bare rutile GeO2(110), ordered monolayer of the thiol C10H5F17S (R-SH → RS* + H*, R = 1H,1H,2H,2H-perfluorodecyl, H* on a surface anion), 3.74 molecules per nm², 2 per cell / rev-vdW-DF2 (remark: this kind of calculation missed its lab check; sensitive to the slab's thickness) / height of the monolayer's topmost atom above that of the uncoated surface, excluding hydrogen atoms: 13.7 Å
CuCl(110), reaction Cu(PEt3)* + PEt3(g) → Cu(PEt3)2* at a top Cu atom (originally bonded to 3 Cl), 1.60 nm² cell / r²SCAN+rVV10 (remark: not checked against measurements; the whole slab distorted, so it may not be the real surface) / ΔE_uptake of the ligand: -1.36 eV
gaseous IrI(CO), name: carbonyliodoiridium / G0W0@ωB97X-D3(BJ)//ωB97X-D3(BJ) (remark: not checked against measurements; a ground state's spin is unsure) / binding energy of occupied level 7, counted from the highest, with levels of like energy grouped: 11.1 eV / binding energy of occupied level 8, counted from the highest, with levels of like energy grouped: 11.7 eV / binding energy of occupied level 9, counted from the highest, with levels of like energy grouped: 11.9 eV / binding energy of occupied level 10, counted from the highest, with levels of like energy grouped: 16.6 eV / binding energy of occupied level 11, counted from the highest, with levels of like energy grouped: 17.1 eV / binding energy of occupied level 12, counted from the highest, with levels of like energy grouped: 19.7 eV
Rh (#225), interstitial C paired with interstitial O, supercell of 108 sites, d(C–O) = 2.24 Å, 3 host neighbors in common, CN(C–Rh) = 6, CN(O–Rh) = 4 / DFT (r2SCAN) / excess relaxation volume of the pair over the two separated defects combined: 0.6 Å^3 / max. displacement of a matrix atom: 0.44 Å / C Bader charge: -0.51 e / shortest C-Rh interatomic distance: 1.91 Å / O Bader charge: -0.83 e / shortest O-Rh interatomic distance: 1.83 Å
non-crystalline Si₄O₅N₂, reaction Si-O + H2 → Si-H + H-O of one molecule with one Si-O bond, at one Si–O–Si bridge of 91° chosen for a low-energy transition state and product, scissile bond 1.65 Å, 2 O and 2 N around the attacked Si, 2 Si around the leaving O / PBE0-D3(BJ) on r²SCAN+rVV10 geometries (remark: a learned potential made the glass) / calculated band gap Eg at Γ of the pristine host (no molecule present): 6.07 eV / calculated Γ-point electronic gap of the cell in the initial state (molecule in place, not yet reacted): 6.11 eV / calculated zone-centre energy gap of the cell at the reaction's saddle point: 6.06 eV / calculated Γ-point band gap of the product supercell: 6.14 eV
Pd₂Si (#189), Ca diffusion via vacancies, substitutional on the Pd site, paired with a Pd vacancy, chemical potentials limited by the elemental phases or spontaneous vacancy formation, competing compounds neglected / RPBE on r²SCAN geometries (remark: the same calculation in r2SCAN missed its lab check; diffusion in real samples may be far faster) / activation energy for diffusion including vacancy formation in the palladium-rich limit: 2.15 eV / activation energy for diffusion including vacancy formation in the silicon-rich limit: 1.16 eV
overall deposition reaction TiI₄(g) + 4/3 NH₃(g) → TiN(s) + 1/6 N₂(g) + 4 HI(g) / r²SCAN+rVV10//rev-vdW-DF2 (remark: this method missed its lab check, putting depositions too far uphill) / electronic reaction energy ΔEr: 2.03 eV / Gibbs free energy of reaction at 200 °C and 1 bar partial pressure of each gas: 0.51 eV / Gibbs free energy of reaction at 300 °C and 1 bar partial pressure of each gas: 0.30 eV / Gibbs free energy of reaction at 400 °C and 1 bar partial pressure of each gas: 0.09 eV
initially bare Ru(0001), after adsorbing 4.0 I per nm², reaction 1/2 I2(g) → I(surface), 0.76 nm² cell / r²SCAN+rVV10 (remark: this method missed its lab check) / integral reaction energy at this coverage, averaged from zero coverage: -2.78 eV / average reaction energy from 1.3 per nm² to this coverage: -2.80 eV
hydroxylated monoclinic HfO2(001), with 7.6 bridging OH per nm², then modified (OH replaced by F: 5.7 per nm²), recoil ejection of HfF from the surface, single trajectory, E_recoil = 16.4 eV, HfF with its bridging ligands kicked collectively along the outward normal, 4 Hf–O + 1 Hf–F + 1 F–Hf bonds to the surface, Hf depth 1.16 Å below the top atom, cell area 1.06 nm², 0 K, leaving fragment = kicked atoms + ligands still attached − any lost / r²SCAN molecular dynamics (remark: may be off, as the trajectory didn't conserve energy well) / magnetization inside the outgoing fragment's atomic spheres at 161.8 fs: 0.00 μB / magnetization inside the outgoing fragment's atomic spheres at 223.3 fs: 0.00 μB
one F atom replacing one O atom in amorphous In-Zn oxide (In:Zn atomic ratio 1:1) / HSE06 (relaxed in HSE06) (remark: a learned potential made the glass; not checked against measurements; a lower hop is often missed; one hop doesn't show how mobile it is; the sites that gave a value needn't be typical) / standard deviation across sites of the lowest single-hop activation energy of F, charge +1: 0.67 eV
SiO₂(0001) (α-quartz, 9.7 geminal SiOH/nm²), etch step (*O)SiF3 + H(g) → *OH + SiF3(g) (H• breaking the last Si-O back bond, from the O side; once the site has reacted with 1 HF), 1.44 nm² surface cell / HSE06-D3(BJ)//r²SCAN+rVV10 / calculated band gap of the thin slab before the reaction step, including surface states: 7.45 eV / highest occupied level of the slab relative to the vacuum level before reaction: -9.12 eV / pre-reaction lowest unoccupied energy level of the slab with respect to vacuum: -1.66 eV / calculated gap between the highest occupied and lowest unoccupied levels of the thin slab, surface states included, after the step and loss of any gaseous product: 7.43 eV / highest occupied orbital energy ε_HOMO of the slab relative to E_vac (post-step, any volatile product removed): -9.07 eV / position of the slab's lowest empty electronic level after the step and loss of any gaseous product (vacuum level set to zero): -1.64 eV
an O vacancy holding one H in amorphous In-Ga-Sn-Zn oxide (In:Ga:Sn:Zn = 2:1:1:2), mean over sites / DFT (r2SCAN) (remark: a learned potential made the glass; not checked against measurements; the RPA puts such levels lower in energy; some of its traps are shallow in r2SCAN, and may ionise in a larger cell; at some sites another trap is over 1 eV lower) / Ec − ε(−/+): -0.98 eV / Ec − E(+1/-1), both charge states taken after any downhill hop: -1.03 eV
Ta at the Cu(111)/α-quartz SiO₂(0001) coincidence interface with O-terminated SiO₂, Γ = 1/0.66 atoms/nm², 4:1 interface supercell, twisted by 0°, SiO₂ lattice strained 2.8% and 2.8% / DFT (r2SCAN) (remark: this method missed its lab check; an idealized interface, with no sites tried inside the SiO2; may depend strongly on the coverage; the conductor would break within itself first; the bare oxygen-rich face may have a lower form) / Rice-Wang ΔW_sep per solute, solute retained on the cleaved Cu surface (< 0 embrittling): 2.08 eV / ΔW_sep per unit area, solute staying with the Cu slab on separation: 0.50 J/m2
monoclinic ZrO₂, complex formed by a F-for-O substitution and a Sc-for-Zr substitution, lowest formation energy configuration for each q / hybrid DFT (HSE06) (remark: the supercell may bias an open shell's anisotropy; not checked against measurements) / formation energy shift per percent of tensile biaxial (001) strain, q = +1, at EF = EV: 11 meV/% / ∂E_form/∂ε for [100] uniaxial loading with free lateral relaxation, tensile strain positive, charge +1, Fermi energy at the VBM: 3 meV/%
surface step CCHCHCC* → CHCHC* + C2* on aluminum/copper-terminated η2-CuAl(001), cell axes b < c < a / harmonic transition-state theory on r²SCAN+rVV10//rev-vdW-DF2 (remark: the same calculation in rev-vdW-DF2 missed its lab check on barriers) / log10 k_fwd (s⁻¹) at 200 °C: -5.1 / log10 k_fwd (s⁻¹) at 300 °C: -2.0 / log10 k_fwd (s⁻¹) at 400 °C: 0.1 / log10 of the backward rate constant in site⁻¹ s⁻¹ at 300 °C and unit coverages: 8.0
B_Si near the interface of SiO₂ with the polar (0001) and (000-1) faces of 4H-SiC, C-coordinated site (CN = 4) in 4H-SiC, d = 1.5 Å from interface 2, (0001̄) C face in contact with SiO₂ / hybrid DFT (HSE06) (remark: one site in one model) / net spin moment of the cell at charge +1: 0.00 μB / shortest bond distance from the B atom, to a neighbouring C, charge state +1: 1.616 Å / IAO charge of the B atom, charge state +1: 0.18 e